Formula	System	Functional	Remark	Surface stress along the 5.27 Å cell edge (tensile positive) [N/m]	Surface stress perpendicular to the 5.27 Å cell edge (tensile positive) [N/m]	Absolute shear surface stress along the 5.27 Å lattice vector [N/m]
m-Hf₀.₅Zr₀.₅O₂ (110) slab in vacuum (P21/c, 8 cation layers)	1×2 slab model, Hf and Zr on alternating atomic planes, nothing adsorbed	r2SCAN+rVV10	not checked against measurements	-2.59	1.62	0.23
free-standing (011) slab of polar orthorhombic (Pca21) ZrO₂ with 4 cation layers	P along c, adsorption of 1 OH⁻ on the P+ surface and 1 H⁺ on the P− surface per 38 Å²	r2SCAN+rVV10	not checked against measurements	-0.80	3.35	0.10